According to rev-vdW-DF2, the (101) surface of tetragonal Ge1 La2 Pd2 (P4/mbm, no. 127) (10.6 Å slab) has a work function of 3.28 eV.

At the HSE06 level, a (111) surface slab of B1 Ni6 Y2 (thickness: approx. 9 Å, indexing: ordered cell, substitution: Er for outermost Y) shows a work function of 3.54 eV.